{"compound": "bare Ir(111)", "system": "N atom (bonded to H and 2 C, and to Ir of the surface) of intact adsorbed HNMe2, coverage 0.98 per nm²", "method": "PBEsol ΔSCF on r²SCAN+rVV10 geometries", "remark": "its lab check passed, but had no case like this", "Fermi-referenced N 1s XPS binding energy calibrated to a single measured peak [eV]": 399.99}
{"compound": "a-SiO2 with an OH site density of 4.1 sites/nm²", "system": "bis(cyclopentadienyl)dimethylhafnium adsorbed on a full inhibitor layer of (dimethylamino)trimethylsilane (bound by SiMe3(NMe2) + H* → SiC3H9* + C2H7N; 2.8 per nm²), less one molecule per cell,, 1.45 nm² slab cell, gas phase at 10 Pa", "method": "transition-state theory on r²SCAN+rVV10", "remark": "not checked against measurements; one patch of a glass that a learned potential made; the slab has a lower form; with estimated vibrations", "log10 of the equilibrium fractional coverage of the molecular (non-dissociated) precursor state at 250 °C, ignoring its reactions": -7.3}
{"compound": "SrZn5", "space_group": "P6/mmm", "system": "r2SCAN structure", "method": "HSE06 + Boltzmann transport with a constant relaxation time", "remark": "the same calculation in r2SCAN missed its lab check on Hall coefficients for a constant mean free path", "ordinary Hall effect (OHE) coefficient in a weak a-axis magnetic field at 295 K (negative for electrons) [×10⁻¹⁰ m³/C]": 0.328, "low-field ordinary R_H (295 K, H ∥ c) [×10⁻¹⁰ m³/C]": 0.866, "ordinary R_H at 295 K (low-field limit, directional average, negative if electron-like) [×10⁻¹⁰ m³/C]": 0.507}
{"compound": "ZrO2 (polar orthorhombic Pca2₁) doped with Y on 6.25% of the cation sublattice and charge-balanced by vacancies on 1.56% of O sites", "system": "(111) layer under equibiaxial strain of -1%, one Zr30Y2O63 special quasi-random cell, domain-wall-free polarization reversal through the tetragonal phase", "method": "LDA", "remark": "the same calculation in r2SCAN+rVV10 missed its lab check; real films switch at far lower fields", "theoretical intrinsic coercivity from the steepest slope of the polarization-reversal path, forward [MV/cm]": 9.2, "intrinsic coercive field from max. dE/dP along the path, backward switching [MV/cm]": 7.8}
{"compound": "diamond cubic Si", "space_group": "Fd-3m", "system": "Ga–C complex (Ga_{Si}–C_{i}), μ_tot(q = 0) = 1 μB, μ_tot(q = -1) = 0 μB, q = 0 in a metastable atomic configuration", "method": "HISS", "remark": "such barriers missed their lab check, and real ones can be far lower", "ΔE_b for electron capture, q = 0 (classical, from potential energy curves along the configuration coordinate) [eV]": 0.30, "electron capture barrier from Marcus theory (initial charge state 0) [eV]": 0.28, "Marcus barrier for valence-band hole capture by the -1 charge state [eV]": 1.03}
{"compound": "C2H4-covered Si-terminated MnP-type RhSi(011) (cell setting b < a < c)", "system": "in-plane cell area 1.58 nm²", "method": "rev-vdW-DF2", "remark": "lies above a mixture of thinner and denser layers in rev-vdW-DF2", "Φ at 1.9 adsorbates per nm² [eV]": 4.49, "layer-averaged Bader charge of the adsorbates at a surface density of 1.9 nm⁻² [e]": -1.01, "Φ at 2.5 adsorbates per nm² [eV]": 4.38, "layer-averaged Bader charge of the adsorbates at a surface density of 2.5 nm⁻² [e]": -0.81, "Φ at 3.8 adsorbates per nm² [eV]": 4.25, "layer-averaged Bader charge of the adsorbates at a surface density of 3.8 nm⁻² [e]": -0.71}
{"compound": "amorphous 2:1:1 indium-gallium-zinc oxide", "system": "O atom (bonded to 1 In, 1 Ga and 1 Zn; 2.76 Å from the defect) at an O vacancy (charge 0; the missing O was bonded to 2 In, 1 Ga and 1 Zn; nearest metals Ga at 1.7 Å, In at 2.0 Å, In at 2.2 Å, Zn at 2.2 Å and Zn at 3.1 Å)", "method": "r²SCAN", "remark": "not checked against measurements; a learned potential made the glass; it may ionize in a larger cell; with the core hole its sign may differ", "initial-state chemical shift of the O 1s binding energy from its mean in the defect-free film [eV]": 0.30, "ΔE_B(O 1s, initial state) with respect to the same site in the defect-free cell [eV]": -0.05}
{"compound": "TiN(100) (clean surface)", "system": "tricarbonyl(2,3-dimethylbutadiene)ruthenium adsorbed on a full inhibitor layer of butanal (bound by butanal → C4H7O* + ½ H2; 5.6 per nm²), less one molecule per cell,, 1.78 nm² slab cell, gas phase at 10 Pa", "method": "transition-state theory on optB88-vdW//r²SCAN+rVV10", "remark": "not checked against measurements; its electronic state is in doubt; with estimated vibrations", "log10 of the equilibrium fractional coverage of the molecular (non-dissociated) precursor state at 250 °C, ignoring its reactions": -7.6}
{"compound": "α-Al2O3", "system": "C substitutional on O (C_{O}), charge -1, spin 1/2, about C2 symmetry, nucleus: Al with 6 O at 1.86 to 1.96 Å, 4.67 Å from the atom with the most spin, mean of 2 alike", "method": "HSE06", "²⁷Al nuclear quadrupole coupling constant (NQCC) [MHz]": 1.68, "asymmetry parameter η": 0.16, "net spin within the atom's Voronoi cell [electrons]": 0.004, "local s-channel spin population (PAW-sphere projection) [electrons]": 0.001, "l = 1 component of the spin population in the atom's PAW sphere [electrons]": 0.002, "d-projected spin magnetization within the atom's PAW sphere [electrons]": 0.001}
{"compound": "gaseous S(OH)(OEt)⁻", "system": "doublet, rearranged, anion of: ethoxo(hydroxo)sulfur", "method": "ωB97X-D3(BJ)", "S-O distance (min.) [Å]": 1.571}
{"compound": "AlN", "space_group": "P63mc", "system": "slip by 1/3[-12-10] on (10-10), between atomic planes 1.78 Å apart, under 2% tensile biaxial strain in the plane", "method": "r²SCAN", "remark": "not checked against measurements", "unstable SFE with out-of-plane relaxation only [mJ/m²]": 2990, "position of the unstable stacking fault as a fraction of the slip vector (normal relaxation only)": 0.5, "maximum restoring stress, relaxation along the plane normal only [GPa]": 30.45}
{"compound": "gas-phase dissociative ionization e⁻ + MnMe2 → MnMe⁺ + CH3 + 2 e⁻", "method": "B2GP-PLYP-D3(BJ)//ωB97X-D3(BJ)", "remark": "not checked against measurements", "thermochemical threshold at 0 K [eV]": 9.28}
{"compound": "Ba3Pb5", "space_group": "Cmcm", "system": "geometry optimized at the r²SCAN level, axis convention b < a < c", "method": "HSE06", "ballistic-limit conductance per cross-sectional area, current crossing the (111) plane [×10¹⁵ S/m²]": 0.197}
{"compound": "wurtzite-type Zn0.67Mg0.33O containing 4.17 at.% substitutional sulfur on an anion basis", "system": "fully relaxed Zn32Mg16O46S2 supercell, one special quasi-random structure", "method": "r²SCAN+rVV10", "remark": "this method missed its lab check", "in-plane optical dielectric constant (perpendicular to c)": 3.75, "ε_∞ parallel to c": 3.83}
{"compound": "bare cubic TaN(100), distorted", "system": "O atom (bonded to H and O; donating an H bond to N) of intact adsorbed H2O2, coverage 0.65 per nm²", "method": "PBEsol ΔSCF on r²SCAN+rVV10 geometries", "remark": "its lab check passed, but had no case like this; the thin slab distorts; the surface is metastable, as it has a lower form; the slab is probably too thin, so it may be 0.4 eV off; at best metastable, as a reacted form is lower", "Fermi-referenced O 1s XPS binding energy calibrated to a single measured peak [eV]": 531.87}
{"compound": "amorphous In-Zn-O with In:Zn = 1:3", "system": "O atom (bonded to 4 Zn; 3.06 Å from the defect) at an O vacancy (charge +2; the missing O was bonded to 2 In and 1 Zn; nearest metals In at 2.3 Å, Zn at 2.3 Å, In at 2.7 Å, Zn at 2.8 Å and Zn at 2.9 Å)", "method": "r²SCAN", "remark": "such values missed their lab check; a learned potential made the glass", "¹⁷O NMR quadrupolar coupling parameter C_Q [MHz]": 1.73, "electric field gradient asymmetry parameter": 0.36}